## Lu₄Pd₃PtP₄ (Fmm2, No. 42)
DFT (r2SCAN) results
average distance d_avg from Pd to the 3 nearest atoms: 2.353 Å

## HfRh₂Ga (I4/mmm, No. 139)
DFT (PBEsol) results
remark: doubtful
bare in-plane plasma frequency ω_p,ab: 1.918 eV

## Mg₂Lu₂Zr (I4/mmm, No. 139)
rev-vdW-DF2 results
calculated bandgap energy: 0.0 eV

## BiGaWO6 (P312)
DFT (r2SCAN) results
mass per unit volume: 8.126 g/cc
mean nearest-neighbour distance: 1.979 Å
unit-cell edge length a: 5.157 Å
c: 4.956 Å
mean W-site bond distance (CN = 6): 1.922 Å

## LiGaO₂ (I4̄2d, No. 122)
mBEEF results
E_f: -2.3 eV per atom

## Mg₂ZnO₃ (Immm, No. 71)
PBEsol on HSE06 bands + spin-orbit coupling results
electron mobility (directional average, 300 K): 238.6 cm²/Vs
μ_e along the stress axis at 300 K: 246.1 cm²/Vs
mean transverse electron mobility (⊥ to the loading axis, 300 K): 234.8 cm²/Vs

## In₃BN₂P₂ (P4̄m2, No. 115)
HISS results
calculated bandgap energy: 0.0 eV

## Zr₃NiO (Cmcm, No. 63)
DFT (PBEsol) results
E_f: -1.4 eV per atom